Formula; Space group; Theory; Result
LiCa; P4/mmm, no. 123; r2SCAN; c-axis resistivity–mean free path product 10.95 10⁻¹⁶ Ω m²
nitinol; P4/mmm, no. 123; PBE; c-axis resistivity–mean free path product 5.114 10⁻¹⁶ Ω m²
NiAg; P4/mmm; PBEsol; "c-axis resistivity–mean free path product 8.733 10⁻¹⁶ Ω m²; mixing enthalpy (reference states: Ni and Ag, both in space group Fm-3m) 276.8 meV atom⁻¹"
AlCu; P4/mmm, no. 123; PBE+D3(BJ); c-axis resistivity–mean free path product 6.594 10⁻¹⁶ Ω m²
hcp cadmium; -; PBEsol; c-axis resistivity–mean free path product 10.82 10⁻¹⁶ Ω m²
KAg; P4/mmm, no. 123; PBE; c-axis resistivity–mean free path product 58.55 10⁻¹⁶ Ω m²